First-principles data

optB88-vdW//rev-vdW-DF2 predicts that the reaction Mo((CH3)3CN)2(N(CH3)2)* → Mo((CH3)3CN)(N(CH3)2)* + (CH3)3CN* on Mo(110) (remark: this method puts whole depositions too far uphill) has a reaction energy with each species adsorbed separately of -1.07 eV. r2SCAN+rVV10//rev-vdW-DF2 predicts that the step in which adsorbed CH3CH2C(C)O and adsorbed O react to give adsorbed CH3CHC(C)O and adsorbed OH on Ru(10-15) (remark: not checked against measurements) has a reaction energy with each species adsorbed separately of 0.04 eV.